rev-vdW-DF2 run on α-cristobalite SiO2(101) with a single-silanol density of 4.9 nm⁻², band of the antisymmetric Si-O stretch of O bonded to two Si (one mode per cell) at the reacting site after the step O-H* + SiMe2(NMe2)2 → O-SiMe2(NMe2)* + HNMe2, A_cell = 1.6 nm² (remark: not checked against measurements; the product may have lower forms) finished: infrared intensity (per cell, field normal to the surface) = 300 km/mol
rev-vdW-DF2 run on Si(100)-(2×1), with one NH2 and one H on each dimer, and every NH2 on the same side of the row, band of the rock of CH3 bonded to Si (the 3rd highest in wavenumber of 3 such; 2 modes per cell) at the reacting site after the step N-H* + SiMe3(NMe2) → N-SiMe3* + HNMe2, 1.2 nm² cell (remark: not checked against measurements; the product may have lower forms) finished: infrared intensity (per cell, field normal to the surface) = 0.1 km/mol
rev-vdW-DF2 run on β-Si3N4(0001) with 6.0 NH2 and 6.0 NH per nm², band of the bend of CH bonded to two C and Hf (mixed with the C-C stretch of CH bonded to two C and Hf; the highest in wavenumber of 5 such; one mode per cell) at the reacting site after the step N-H* + Hf(MeCp)2Me(OMe) → N-Hf(MeCp)2(OMe)* + CH4, 1.5 nm² cell (remark: not checked against measurements; the product may have lower forms) finished: infrared intensity (per cell, field normal to the surface) = 0.6 km/mol